Calculated properties

With DFT-PBE, we obtain for Zn₂TeS (space group P4/mmm, no. 123) a mean density of states in a window of roughly ±0.2 eV centred on EF of 0.310 states/eV per atom and an average electron speed at the Fermi level of 5.282 10⁵ m/s.
With DFT (LDA), we obtain for ZrTa3Si4 (space group Pm) a mean density of states in a window of roughly ±0.2 eV centred on EF of 0.508 states/eV per atom.
With DFT-PBEsol, we obtain for Ti₂CrN₃ (space group P3̄m1, no. 164) (+4.5% uniaxial strain along [0001]) a mean density of states in a window of roughly ±0.2 eV centred on EF of 0.506 states/eV per atom, a spin polarization near the Fermi level of 16.74 % and a maximum site-projected spin moment of 2.257 Bohr magnetons.
Calculations on PbSi₃Ge₄ (space group P3m1, no. 156) with DFT-PBEsol yield a mean density of states in a window of roughly ±0.2 eV centred on EF of 0.110 states/eV per atom.
With DFT-PBE, we obtain for TiMoAlC (space group P6̄m2, no. 187) (at 8 GPa) a mean density of states in a window of roughly ±0.2 eV centred on EF of 0.505 states/eV per atom.
Calculations on Ta₂TiC₃ (space group P3̄m1, no. 164) (-2.25% biaxial strain in the (11-20) plane) with DFT (r2SCAN) (remark: doubtful: the average over energy may be far from the value at the Fermi level itself, and can even change the other way) yield a mean density of states in a window of roughly ±0.2 eV centred on EF of 0.298 states/eV per atom.
Calculations on ZrSiS₄ (space group R3̄m, no. 166) with r²SCAN+rVV10 yield a mean density of states in a window of roughly ±0.2 eV centred on EF of 0.461 states/eV per atom.
With DFT (r2SCAN), we obtain for a two-dimensional (2D) nanosheet of WReS₃Te a mean density of states in a window of roughly ±0.2 eV centred on EF of 0.499 states/eV per atom.
Calculations on W₃Mo₅ (space group C2, no. 5) with LAK yield a mean density of states in a window of roughly ±0.2 eV centred on EF of 0.468 states/eV per atom.
With DFT (r2SCAN), we obtain for ZrTiVN₃ (space group P3m1, no. 156) (+1.6% uniaxial strain along [1-100], other dimensions held) a mean density of states in a window of roughly ±0.2 eV centred on EF of 0.515 states/eV per atom, an E_strained − E_unstrained of 3.527 meV/atom and a uniaxial stress σ (positive in tension) of 7.208 GPa.
With PBE+D3(BJ), we obtain for VReS3Te (space group P3m1) (on the lattice of WReS3Te) a mean density of states in a window of roughly ±0.2 eV centred on EF of 0.704 states/eV per atom, a spin polarization near the Fermi level of -27.60 % and a maximum site-projected spin moment of 0.607 Bohr magnetons.
With DFT-PBEsol, we obtain for Ti₃Mo₃Al₄ (space group Amm2, no. 38) a mean density of states in a window of roughly ±0.2 eV centred on EF of 0.433 states/eV per atom.
Calculations on BaNi₂GeAs (space group C2/m, no. 12) (+1% uniaxial strain along [010]) with DFT-PBE yield a mean density of states in a window of roughly ±0.2 eV centred on EF of 0.650 states/eV per atom.
With DFT-PBE, we obtain for NbTa2O6 (space group P-3m1) (-1.2% biaxial strain in the (0001) plane) a mean density of states in a window of roughly ±0.2 eV centred on EF of 0.710 states/eV per atom and a direction-averaged in-plane stress σip (positive for tension) of -3.544 GPa.
Calculations on In3Al (space group P-6m2) with DFT (r2SCAN) yield a mean density of states in a window of roughly ±0.2 eV centred on EF of 0.440 states/eV per atom and an average electron speed at the Fermi level of 11.57 10⁵ m/s.
Calculations on bcc elemental potassium with DFT (LDA) yield a mean density of states in a window of roughly ±0.2 eV centred on EF of 0.720 states/eV per atom and an average electron speed at the Fermi level of 8.152 10⁵ m/s.
Calculations on PtNiSi₂ (space group Pmn2₁, no. 31) (-0.75% uniaxial strain along [010]) with RPBE yield a mean density of states in a window of roughly ±0.2 eV centred on EF of 0.274 states/eV per atom.
Calculations on CoPdSi₂ (space group P2₁, no. 4) (-3% biaxial strain in the (001) plane) with PBE+rVV10L yield a mean density of states in a window of roughly ±0.2 eV centred on EF of 0.399 states/eV per atom.
With WC, we obtain for PbNbO₃ (space group Pm3̄m, no. 221) a mean density of states in a window of roughly ±0.2 eV centred on EF of 0.398 states/eV per atom.
Calculations on CSi₇ (space group P4̄m2, no. 115) with GFN1-xTB (tight binding) yield a mean density of states in a window of roughly ±0.2 eV centred on EF of 0.041 states/eV per atom, a G_VRH of 54.42 GPa, a polycrystalline Young's modulus (Hill) of 139.6 GPa, a C11 of 193.2 GPa, a C12 of 53.95 GPa and a C13 of 78.75 GPa.
With DFT (r2SCAN), we obtain for MoGeSi (space group Cm, no. 8) a mean density of states in a window of roughly ±0.2 eV centred on EF of 0.085 states/eV per atom.
Calculations on NiFe (space group C2/m, no. 12) (-1.5% biaxial strain in the (100) plane) with DFT-PBE yield a mean density of states in a window of roughly ±0.2 eV centred on EF of 0.865 states/eV per atom, an average electron speed at the Fermi level of 3.023 10⁵ m/s, a spin polarization near the Fermi level of -63.17 %, a maximum site-projected spin moment of 2.615 Bohr magnetons, an E_strained − E_unstrained of 6.800 meV/atom and a direction-averaged in-plane stress σip (positive for tension) of -6.296 GPa. When unstrained Fe0.5Ni0.5 (alloy, Fm-3m) is measured, the ordered moment is 2.6 μB (for Fe, neutron diffraction and magnetometry).
With revPBE, we obtain for SnReS2Se2 (space group P3m1) a mean density of states in a window of roughly ±0.2 eV centred on EF of 0.454 states/eV per atom.
Calculations on Ge₂SiC (space group Cm, no. 8) (+1.5% uniaxial strain along [001]) with DFT (r2SCAN) yield a mean density of states in a window of roughly ±0.2 eV centred on EF of 0.050 states/eV per atom, an E_strained − E_unstrained of 2.618 meV/atom and a uniaxial stress σ (positive in tension) of 3.354 GPa.